Computed values

We ran r2SCAN+rVV10 on a vertical PtTeS/PtS$_{2}$ heterostructure of monolayers and found that its E$_{b}$ is 15.3 meV/Å^2, its interlayer separation is 3.25 Å and its interfacial dipole step ΔV is 0.125 eV.